First-principles data

crystal  space group  system  method  remark  ionization potential (IP) [eV]  experiment
HgGeBr6  -  sheet  PBE+D3  -  6.8  -
α-cristobalite SiO2(001)  -  d_slab = 7.0 Å  WC  -  8.1  SiO2 (amorphous): ionisation energy = 9.4 eV
chalcopyrite MgGeP2(110)  -  d_slab = 8.2 Å  HSE06@PBE  -  5.8  -
2H-CuInO2(11-20)  P63/mmc  d_slab = 6.6 Å  LDA  -  5.0  -
ordered In0.5Ga0.5S  R3m  isolated sheet, 1L nanosheet  HSE06@PBE  doubtful  6.7  -
rock-salt CaO(110)  -  d_slab = 8.6 Å  PBE+D3(BJ)  -  3.5  -
ordered In0.25Ga0.25Al0.5N(100)  I-4  d_slab = 6.8 Å  HSEsol  -  5.3  -
antifluorite K2Te(111)  -  d_slab = 4.8 Å  rSCAN  -  3.6  -